compound & case & theory & remark & highest harmonic wavenumber of H [cm-1] & Bader charge of H [e] \\
\hline
one H substituting for O in amorphous SnO$_2$ & -1 charge state, H–Sn bond length 1.72 Å, shortest H···O distance 2.37 Å & r2SCAN meta-GGA & a learned potential made the glass; this method's wavenumbers just missed their lab check & 1889 & -0.31 \\
H_i in a-In-Sn-Zn-O (In:Sn:Zn = 1:1:1) & charge -1, H coordinated by Sn at 1.84 Å and In at 2.28 Å, nearest-neighbour O of H at 2.45 Å & r2SCAN meta-GGA & a learned potential made the glass; this method's wavenumbers just missed their lab check & 1405 & -0.42 \\
H_O in a-InTaO (In:Ta = 5:1) & charge +1, H coordinated by In at 1.80 Å and Ta at 2.15 Å, nearest-neighbour O of H at 2.58 Å & r2SCAN meta-GGA & a learned potential made the glass; this method's wavenumbers just missed their lab check & 1513 & -0.46 \\
hydrogen interstitial (H_i) in amorphous In-Si oxide with In:Si = 14:1 & q = -1, d(H–In) = 1.87, 2.08, 2.43 Å, shortest d(H–O) = 2.30 Å & r2SCAN meta-GGA & a learned potential made the glass; this method's wavenumbers just missed their lab check & 1479 & -0.48 \\